Simulation summary

crystal & case & theory & remark & change in Gibbs energy on reaction at 25 °C [kJ/mol] \\
\hline
Si(OH)2(CH3)(OSiH3) + H2O2 → Si(OH)2(CH3)(OOH) + SiH3(OH) (in water) & pure water as a continuum only, non-dissociated solutes at 1 mol/L & LC-ωPBE-D3(BJ)/SMD//B3LYP-D4 & checked against only a few measurements & 29.5 \\
aqueous-phase reaction between H2O and Ge(OH)3(NHGe(OH)3) producing Ge(OH)3(NH2) and Ge(OH)4 & pure water as a continuum only, non-dissociated solutes at 1 mol/L & DLPNO-CCSD(T)/CBS//B3LYP-D4 plus ωB97M-V/SMD solvation & checked against only a few measurements & -20.7 \\
aqueous-phase reaction between HF and Ti(OH)3(OSi(OH)3) producing Si(OH)4 and TiF(OH)3 & pure water as a continuum only, non-dissociated solutes at 1 mol/L & PBE0-D3(BJ)/SMD//B3LYP-D4 & checked against only a few measurements; the continuum hydrates HF too weakly & -42.4 \\
the aqueous reaction CH3C(O)OOH + SiH(OH)(CH3)(SiH3) → CH3COOH + Si(OH)2(CH3)(SiH3) & undissociated molecules at 1 mol/L in pure water, no explicit solvent & LC-ωPBE-D3(BJ)/SMD//B3LYP-D4 & checked against only a few measurements & -446.2 \\
the aqueous reaction HF + GeHF3 → GeF4 + H2 & undissociated molecules at 1 mol/L in pure water, no explicit solvent & PBE0-D3(BJ)/SMD//B3LYP-D4 & checked against only a few measurements; the continuum hydrates HF too weakly & 17.9 \\
NH2OH + Si(OH)(OSiH3)3 → Si(ONH2)(OSiH3)3 + H2O (in water) & pure water as a continuum only, non-dissociated solutes at 1 mol/L & PBE0-D3(BJ)/SMD//B3LYP-D4 & checked against only a few measurements & 14.6 \\
aqueous-phase reaction between H2O and Sn(OH)3(OSi(OH)3) producing Si(OH)4 and Sn(OH)4 & pure water as a continuum only, non-dissociated solutes at 1 mol/L & DLPNO-CCSD(T)/CBS//B3LYP-D4 plus ωB97M-V/SMD solvation & checked against only a few measurements & -5.3 \\